DFT results

Sn (Pm-3m), started as R-3m by MS2 → density of states within about 0.4 eV of the Fermi level 0.574 states/eV per atom
orthorhombic Ru3O8 (Cmmm, no. 65) by DFT-PBE → density of states within about 0.4 eV of the Fermi level 0.545 states/eV per atom